Simulation summary

PBEsol predicts that Si: the Si(001) surface with 3 Cl added and 2 Si removed, structure 308fe4 has a total energy change from the initial state of -0.40 eV.